With r2SCAN with HSE06 band edges, we obtain for an O interstitial in cesium scandium molybdate (P-3m1) (in the growth that favours it most) a formation energy with the Fermi level at midgap of 2.31 eV.